## amorphous phase of InGaZnO4 (3 K/ps quench), In atom (with a share of the trapped electrons; neighbours O at 2.13, 2.15 and 2.16 Å; nearest metal Ga at 2.60 Å; 2.11 Å from the defect) at an O vacancy holding one H (charge -1; as H on metal; the missing O was bonded to 1 Ga and 3 Zn; nearest metals Zn at 2.0 Å, Ga at 2.0 Å, In at 2.1 Å, Zn at 2.8 Å and Ga at 2.9 Å)
HSE06 on r²SCAN geometries results
remark: such values missed their lab check, which had only other elements; a learned potential made the glass; metals trap two of the electrons, and in HSE06 such forms are almost never as stable as charge +1
¹¹⁵In quadrupolar coupling constant C_Q: -360 MHz
EFG asymmetry parameter η: 0.78

## bare Ru(0001), reaction [C6H5N]H* + Ru(dmpd)2 → [C6H5N]Ru(dmpd)* + Hdmpd (Ru(dmpd)2 = bis(2,4-dimethylpentadienyl)ruthenium) at a full inhibitor layer of aniline (bound by aniline → C6H6N* + ½ H2; 1.9 per nm²), 1.57 nm² cell
rev-vdW-DF2//r²SCAN+rVV10 results
remark: not checked against measurements; a spectator ligand has slipped on or left its metal
energy of the transition state with respect to the separated reactants: 1.54 eV
activation barrier from the adsorbed state: 2.45 eV
ΔE_r for non-interacting reactants going to non-interacting products: -0.38 eV